| compound | symmetry | system | theory | remark | result |
|---|---|---|---|---|---|
| ordered Hf0.5Zr0.5O2 | Pc | H_i-W_Hf, net spin 2 μB at charge +1 and 1 μB at charge 0, in a metastable form at charge 0 | r2SCAN | the host also self-traps holes; such barriers missed their lab check, and real ones can be far lower | classical capture barrier from the configuration-coordinate curves (hole capture at charge 0) 2.23 eV |
| β-gallium sesquioxide | - | V_O-N_O, on the O site with 4 Ga neighbours at a mean 2.01 Å and the O site with 3 Ga neighbours at a mean 1.87 Å, net spin 1 μB at charge +2 and 0 μB at charge +1, in a metastable form at charge +1 | HSE06 | the host also self-traps holes; such barriers missed their lab check, and real ones can be far lower | classical capture barrier from the configuration-coordinate curves (hole capture at charge +1) 0.35 eV; Marcus capture barrier (hole capture at charge +1) 0.31 eV |
| rutile (titanium(IV) oxide) | - | Pd_Ti defect, net spin 2 μB at charge +2 and 1 μB at charge +1 | DD-r²SCAN | the same atoms are lower as another defect; depends on the cell's size; the host also self-traps holes; from an extrapolated curve; such barriers missed their lab check, and real ones can be far lower | classical capture barrier from the configuration-coordinate curves (hole capture at charge +1) 0.07 eV; Marcus capture barrier (hole capture at charge +1) 0.07 eV |
| gallium mononitride | - | F_N-Be_Ga, net spin 1 μB at charge 0 and 0 μB at charge -1 | DD-r²SCAN | one charge is never the lowest (negative U); such barriers missed their lab check, and real ones can be far lower | classical capture barrier from the configuration-coordinate curves (electron capture at charge 0) 0.03 eV; Marcus capture barrier (electron capture at charge 0) 0.03 eV; Marcus capture barrier (hole capture at charge -1) 0.77 eV |
| cubic diindium trioxide | - | H_i-N_O, net spin 0 μB at charge +2 and 1 μB at charge +1, in a metastable form at charge +2 | HSE06 | one charge is never the lowest (negative U); a lower electronic state was found; one vibration describes it poorly; from an extrapolated curve; such barriers missed their lab check, and real ones can be far lower | classical capture barrier from the configuration-coordinate curves (electron capture at charge +2) 0.50 eV; Marcus capture barrier (electron capture at charge +2) 0.15 eV |
| monoclinic zirconium(IV) oxide | - | Se_O defect, on the O site with 4 Zr neighbours at a mean 2.21 Å, net spin 0 μB at charge +4 and 1 μB at charge +3, in a metastable form at charge +3 | HSE06 | it has rearranged away from the named sites; one charge is never the lowest (negative U); the carrier changes its orbital on the way; from an extrapolated curve; such barriers missed their lab check, and real ones can be far lower | classical capture barrier from the configuration-coordinate curves (electron capture at charge +4) 0.06 eV |
| monoclinic HfO2 | P21/c | Y on Hf's site next to a vacancy of O, on the O site with 3 Hf neighbours at a mean 2.08 Å, net spin 1 μB at charge 0 and 0 μB at charge -1 | DD-r²SCAN | such barriers missed their lab check, and real ones can be far lower | classical capture barrier from the configuration-coordinate curves (electron capture at charge 0) 0.11 eV; Marcus capture barrier (electron capture at charge 0) 0.09 eV |
| wurtzite AlN | P63mc | Ca on Al's site next to interstitial H, net spin 1 μB at charge -1 and 0 μB at charge -2 | HISS | one charge is never the lowest (negative U); the pair isn't bound at some charges; from an extrapolated curve; such barriers missed their lab check, and real ones can be far lower | classical capture barrier from the configuration-coordinate curves (hole capture at charge -2) 1.19 eV |
| zinc-blende carborundum | - | C_i defect, net spin 0 μB at charge +2 and 1 μB at charge +1 | r2SCAN | the carrier changes its orbital on the way; from an extrapolated curve; such barriers missed their lab check, and real ones can be far lower | classical capture barrier from the configuration-coordinate curves (electron capture at charge +2) 0.12 eV |
| elemental silicon | - | C_i-Al_Si, net spin 1 μB at charge 0 and 0 μB at charge -1, in a metastable form at charge 0 | r2SCAN | from an extrapolated curve; such barriers missed their lab check, and real ones can be far lower | classical capture barrier from the configuration-coordinate curves (hole capture at charge -1) 0.51 eV |
| alpha-aluminum(III) oxide | - | Ge_Al defect, net spin 0 μB at charge +1 and 1 μB at charge 0 | HISS | one charge is never the lowest (negative U); from an extrapolated curve; such barriers missed their lab check, and real ones can be far lower | classical capture barrier from the configuration-coordinate curves (electron capture at charge +1) 0.02 eV |
| diamond (carbon) | - | Au_C defect, net spin 2 μB at charge -1 and 1 μB at charge -2 | DD-r²SCAN | from an extrapolated curve; such barriers missed their lab check, and real ones can be far lower | classical capture barrier from the configuration-coordinate curves (electron capture at charge -1) 0.74 eV |
| hexagonal lanthanum sesquioxide | P-3m1 | C_La defect, net spin 2 μB at charge +3 and 1 μB at charge +2 | HSE06 | the same atoms are lower as another defect; from an extrapolated curve; such barriers missed their lab check, and real ones can be far lower | classical capture barrier from the configuration-coordinate curves (electron capture at charge +3) 2.48 eV |
| gallium monoarsenide | - | H_i-V_As, net spin 1 μB at charge +1 and 0 μB at charge 0 | HISS | one charge is never the lowest (negative U); one vibration describes it poorly; such barriers missed their lab check, and real ones can be far lower | classical capture barrier from the configuration-coordinate curves (hole capture at charge 0) 0.04 eV |
| rhombohedral lanthanum aluminium oxide | - | Mg_Al defect, net spin 1 μB at charge 0 and 0 μB at charge -1 | DD-r²SCAN | such barriers missed their lab check, and real ones can be far lower | classical capture barrier from the configuration-coordinate curves (electron capture at charge 0) 1.86 eV |
| beta-Si3N4 | P63/m | C on N's site next to a vacancy of N, on the N site with 3 Si neighbours at a mean 1.74 Å and the N site with 3 Si neighbours at a mean 1.74 Å, net spin 0 μB at charge -2 and 1 μB at charge -3 | HISS | the pair isn't bound at some charges; such barriers missed their lab check, and real ones can be far lower | classical capture barrier from the configuration-coordinate curves (electron capture at charge -2) 0.08 eV; Marcus capture barrier (electron capture at charge -2) 0.08 eV |